Simulation summary

formula	case	functional	remark	¹⁷O quadrupolar coupling constant C_Q [MHz]
amorphous InGaZnO4	O atom (bonded to 1 In, 1 Ga and 2 Zn; 3.96 Å from the defect) at interstitial H (charge +1; as a hydroxyl; nearest metals Zn at 2.3 Å, Ga at 2.4 Å, Zn at 2.8 Å, In at 3.0 Å and Ga at 3.1 Å)	HSE06 on r²SCAN geometries	such values missed their lab check; a learned potential made the glass; the structure isn't a minimum in HSE06; includes a lasting rearrangement of the glass	-3.75